Simulation summary

compound & space group & system & lab value & method & result \\
\hline
tetragonal ordered Cd₀.₅Zn₀.₅Te & I4̄2d & - & - & r2SCAN meta-GGA & density 5.67 g/cm³; energy above competing phases 5 meV/atom; cohesive energy 2.33 eV/atom \\
orthorhombic ZrTiAs & Pnma & - & - & r2SCAN+rVV10 & density 6.73 g/cm³; energy above competing phases -84 meV/atom; cohesive energy 5.78 eV/atom; states at Fermi level 0.60 per eV per atom \\
Ga7BN8 & Cm & - & - & r2SCAN+rVV10 & density 6.02 g/cm³; energy above competing phases 130 meV/atom; cohesive energy 4.79 eV/atom \\
monoclinic ScMoO₄ & C2/m & - & - & r2SCAN meta-GGA & density 4.95 g/cm³; energy above competing phases 48 meV/atom; cohesive energy 6.30 eV/atom \\
triclinic HgIn₆Te₄ & P1̄ & - & - & r2SCAN+rVV10 & density 6.95 g/cm³; energy above competing phases 98 meV/atom; cohesive energy 2.65 eV/atom; states at Fermi level 0.31 per eV per atom \\
Ba7Al10 & R-3m & - & - & r2SCAN meta-GGA & density 3.91 g/cm³; energy above competing phases -8 meV/atom; cohesive energy 3.25 eV/atom; states at Fermi level 0.30 per eV per atom \\
orthorhombic In₃TaO₇ & C222₁ & spin polarization neglected & - & r2SCAN meta-GGA & density 7.71 g/cm³; cohesive energy 5.32 eV/atom \\
monoclinic GaNbO₃ & C2/m & - & - & r2SCAN meta-GGA & density 4.10 g/cm³; energy above competing phases 174 meV/atom; cohesive energy 5.77 eV/atom \\
HfNb2Re & Fm-3m & - & - & r2SCAN meta-GGA & density 13.04 g/cm³; energy above competing phases 149 meV/atom; cohesive energy 6.79 eV/atom; states at Fermi level 1.00 per eV per atom \\
cubic Co₁₆CrGe₇O₃₂ & P4̄3m & - & - & HSE06 hybrid DFT & density 5.81 g/cm³; energy above competing phases 21 meV/atom \\
orthorhombic Ca₆Hg₅Tl & Immm & - & - & r2SCAN+rVV10 & density 7.62 g/cm³; energy above competing phases 0 meV/atom; cohesive energy 2.22 eV/atom; states at Fermi level 0.51 per eV per atom \\
monoclinic FeGa₈Sn₇F₄₀ & C2 & - & - & r2SCAN meta-GGA & density 4.59 g/cm³; energy above competing phases 15 meV/atom; cohesive energy 4.20 eV/atom \\
monoclinic PtCr₂O₈ & C2/m & - & - & r2SCAN+D4 & density 5.05 g/cm³; energy above competing phases 21 meV/atom \\
monoclinic Ca₇CuNi₁₂O₃₂ & Cm & - & - & r2SCAN+U & density 4.57 g/cm³; energy above competing phases 53 meV/atom \\
hexagonal Pt₃In₂ & P6₃/mmc & - & - & r2SCAN meta-GGA & density 14.34 g/cm³; energy above competing phases -34 meV/atom; cohesive energy 4.93 eV/atom; states at Fermi level 0.14 per eV per atom \\
rhombohedral Mn₃CrSe₆ & R3̄ & - & - & r2SCAN+rVV10 & density 5.56 g/cm³; energy above competing phases 38 meV/atom; cohesive energy 3.80 eV/atom; states at Fermi level 0.35 per eV per atom \\
Cs2HgTe & Fm-3m & - & - & r2SCAN+rVV10 & density 5.68 g/cm³; energy above competing phases 12 meV/atom; cohesive energy 2.14 eV/atom \\
orthorhombic TaIrSi & Pnma & - & - & r2SCAN+rVV10 & density 15.24 g/cm³; energy above competing phases -173 meV/atom; cohesive energy 7.80 eV/atom; states at Fermi level 0.17 per eV per atom \\
chalcopyrite cadmium germanium diphosphide & - & - & density = 4.48 g/cm³ (chalcopyrite) & r2SCAN meta-GGA & density 4.56 g/cm³; energy above competing phases -18 meV/atom; cohesive energy 3.10 eV/atom \\
tetragonal Na₄ZrS₄ & P4₂/nmc & - & - & r2SCAN+rVV10 & density 2.40 g/cm³; energy above competing phases 98 meV/atom; cohesive energy 4.01 eV/atom \\
rhombohedral Bi₃AsSe₃ & R3m & - & - & r2SCAN meta-GGA & density 7.49 g/cm³; energy above competing phases 22 meV/atom; cohesive energy 2.77 eV/atom \\
monoclinic Y₂NiGa & P2₁/m & - & - & r2SCAN meta-GGA & density 5.82 g/cm³; energy above competing phases 43 meV/atom; cohesive energy 4.46 eV/atom; states at Fermi level 0.68 per eV per atom \\
Ca2V3O8 & C2/m & - & - & r2SCAN+U & density 3.83 g/cm³; energy above competing phases 23 meV/atom \\
orthorhombic Pt₇Ag₃ & Amm2 & - & - & MS2 & density 18.32 g/cm³; states at Fermi level 0.99 per eV per atom \\